DFT results

Crystal, Space group, Case, Method, Mean outward relaxation of the nearest neighbours around the defect [Å], Largest host-atom relaxation distance [Å]
Mg3InAlN4, Cc, "neutral vacancy on the N sublattice (next to 2 Al and 3 Mg), 36-atom supercell", r²SCAN, 0.157, 0.357